{"formula": "cubic rhenium(VI) oxide", "sg": "Pm-3m, No. 221", "xc": "HSE06", "average DOS within approximately ±0.4 eV of the Fermi level [states/eV per atom]": 0.178}
{"formula": "Mo2 S5 Se3 V2", "sg": "Pm, No. 6", "case": "point defect Se_Mo^0 (next to 6 S), 24-atom simulation cell", "xc": "PBEsol+DMFT", "largest lasting magnetic moment of any d shell in the paramagnetic regime [μB]": 0.309, "largest equal-time local magnetic moment of any d shell [μB]": 1.816}
{"formula": "magnesium orthovanadate (Mg3V2O8)", "sg": "Cmce, No. 64", "case": "point defect Hf_V, site fraction 1/4", "xc": "r²SCAN+D3(BJ)", "net spin magnetic moment per cell [μB]": 1, "max. atomic spin moment ms [μB]": 0.333}
{"formula": "Pt3Cu2", "sg": "R-3m", "case": "(10-11) surface, 9.4 Å film", "xc": "r²SCAN+SOC", "average DOS within approximately ±0.2 eV of the Fermi level [states/eV per atom]": 0.921}